| Crystal | Space group | Method | Formation energy [eV per atom] |
|---|---|---|---|
| Fe2PtNi2 | #166 | DFT-PBEsol | 0.0 |